Na3CuTi3S8 in R-3m
functional: r2SCAN meta-GGA
avg. Bader vol. (Na): 9.1 Å³
avg. Bader vol. (Cu): 10.9 Å³
avg. Bader vol. (Ti): 9.0 Å³
avg. Bader vol. (S): 27.7 Å³